Calculated properties

At the r2SCAN+rVV10 level, trigonal AsSn3Te2 (space group P-3m1) shows a net magnetic moment of 0.0 μB/atom. According to r2SCAN+rVV10, the (011) surface of monoclinic AlCs3Sb2 (space group P21/c) has a surface energy of 0.2 J/m2. At the r²SCAN level, tetragonal InMn (space group P4/mmm) shows a formation energy of 0.0 eV/atom. At the r²SCAN level, Ga2PSe (space group P63mc) shows an electronic permittivity by r2SCAN of 8.19.